First-principles data

At the r²SCAN+D4 level, the (110) surface of B4CO4 (space group I-4) (12.1 Å film) shows a surface energy σ of 1.4 J/m2. According to HSE06, the (110) surface plane of B2 ScIr (slab thickness = 11.3 Å) (remark: doubtful: it includes the strain energy of another functional's geometry) has a surface energy σ of 2.1 J/m2. At the vdW-DF2 level, the (10-10) surface plane of BaCa3Pd (space group P6_3/mmc, #194) (slab thickness = 14.1 Å) (remark: doubtful: it includes the strain energy of another functional's geometry) shows a surface energy σ of 0.4 J/m2. At the HISS level, the (001) surface plane of Ni2AlP (space group P2_1/c, #14) (slab thickness = 7.8 Å) (remark: doubtful: it includes the strain energy of another functional's geometry) shows a surface energy σ of 2.1 J/m2.